DFT-r2SCAN predicts that HgBe4I10 (C2/m) has a ΔE<sub>f</sub> of -0.6 eV/atom.
DFT-r2SCAN gives rhombohedral Cs<sub>6</sub>PtBi<sub>2</sub> (R-3m, rhombohedral) a ΔE<sub>f</sub> of -0.4 eV/atom.
DFT-r2SCAN gives monoclinic In<sub>4</sub>S<sub>3</sub> (C2/m, monoclinic) a ΔE<sub>f</sub> of -0.6 eV/atom.
DFT-r2SCAN gives tetragonal TiNb<sub>2</sub>Sn (P4<sub>2</sub>/mmc, tetragonal) a ΔE<sub>f</sub> of -0.2 eV/atom.
r2SCANh predicts that tetragonal Sr<sub>2</sub>Si(CN<sub>2</sub>)<sub>4</sub> (I-42m, tetragonal) has a ΔE<sub>f</sub> of -0.6 eV/atom.
DFT-r2SCAN gives orthorhombic KGeTaO<sub>5</sub> (Pna2<sub>1</sub>, orthorhombic) a ΔE<sub>f</sub> of -2.5 eV/atom.
DFT-r2SCAN gives triclinic La<sub>3</sub>Ga<sub>2</sub>AlCr<sub>2</sub>O<sub>12</sub> (P1, triclinic) a ΔE<sub>f</sub> of -2.9 eV/atom.
rev-vdW-DF2 gives beta-SnSe (Cmcm) a ΔE<sub>f</sub> of -0.5 eV/atom. Measurements on it find a formation enthalpy of -0.49 eV/atom (β, 298 K).
DFT-r2SCAN gives orthorhombic ReN<sub>3</sub> (Pmmn, orthorhombic) a ΔE<sub>f</sub> of 0.5 eV/atom.
r2SCAN+rVV10 predicts that hexagonal Sc<sub>3</sub>Sb<sub>2</sub>Te (P6<sub>3</sub>/mmc, hexagonal) has a ΔE<sub>f</sub> of -1.2 eV/atom.
r2SCAN+U predicts that rhombohedral Ba<sub>4</sub>SrZnW<sub>2</sub>O<sub>12</sub> (R-3, rhombohedral) has a ΔE<sub>f</sub> of -2.8 eV/atom.
r2SCAN+rVV10 predicts that monoclinic C<sub>20</sub>H<sub>56</sub>Br (Pm, monoclinic) has a ΔE<sub>f</sub> of -0.2 eV/atom.
DFT-r2SCAN predicts that orthorhombic ZnAl<sub>2</sub>GeN<sub>4</sub> (Pmn2<sub>1</sub>, orthorhombic) has a ΔE<sub>f</sub> of -1.0 eV/atom.
r2SCAN+U predicts that MoO2F (P63/m) has a ΔE<sub>f</sub> of -2.2 eV/atom.
DFT-r2SCAN gives tetragonal BeP<sub>2</sub> (I4<sub>1</sub>/amd, tetragonal) a ΔE<sub>f</sub> of -0.3 eV/atom.
r2SCAN+rVV10 gives AgBi4Te2 (P-3m1) a ΔE<sub>f</sub> of -0.1 eV/atom.
DFT-r2SCAN predicts that cubic Zr<sub>4</sub>N<sub>3</sub> (Pm-3m, cubic) has a ΔE<sub>f</sub> of -1.6 eV/atom.
DFT-r2SCAN gives pseudo-scheelite CsReO<sub>4</sub> a ΔE<sub>f</sub> of -2.1 eV/atom. As measured, it has a formation enthalpy of -1076 kJ/mol, or -1.859 eV/atom (298 K).
r2SCAN+rVV10 gives hexagonal ordered W<sub>0.75</sub>Mo<sub>0.25</sub>Se<sub>2</sub> (P-6m2, hexagonal) a ΔE<sub>f</sub> of -0.6 eV/atom.
r2SCAN+U gives monoclinic Sm<sub>2</sub>Gd<sub>2</sub>Cu<sub>2</sub>TiO<sub>10</sub> (P2<sub>1</sub>, monoclinic) a ΔE<sub>f</sub> of -3.0 eV/atom.
DFT-r2SCAN predicts that HfTi3W2Al2 (Pn-3m) has a ΔE<sub>f</sub> of -0.2 eV/atom.
optB86b-vdW gives LaYSnTe7 (Amm2) a ΔE<sub>f</sub> of -0.8 eV/atom.
DFT-r2SCAN predicts that monoclinic ordered W<sub>0.25</sub>Mo<sub>0.75</sub>Re (C2, monoclinic) has a ΔE<sub>f</sub> of 0.0 eV/atom.
r2SCAN+rVV10 predicts that monoclinic RuAsTe (P2<sub>1</sub>/c, monoclinic) has a ΔE<sub>f</sub> of -0.4 eV/atom.